Simulation summary

an extra Mn atom in hydrogenated amorphous silicon nitride (SiN:H) with 20% H, charge 0, mean over cells' lowest sites | DFT (r2SCAN) (remark: this method missed its lab check; the glass is a bond-switching model; the guest binds to a flaw of the glass in some cells) | nearest-neighbor distance of Mn: 1.86 Å
interstitial Mn atom in organosilicate glass (SiCOH) with CH3:Si = 1:1, net charge +1, mean of per-cell minimum-energy sites | DFT (r2SCAN) (remark: this method missed its lab check; the glass is a bond-switching model) | nearest-neighbor distance of Mn: 2.23 Å
hexagonal Ti (#194), substitutional Mn on the Ti site at the maximum of the generalized stacking fault energy (GSFE) curve for 1/3[-12-10] slip on the (10-10) plane | DFT (r2SCAN) (remark: this method probably overstates the magnetism) | nearest-neighbor distance of Mn on the site nearest the fault plane: 2.653 Å | distance between Mn and its closest neighboring atom, far from the fault: 2.838 Å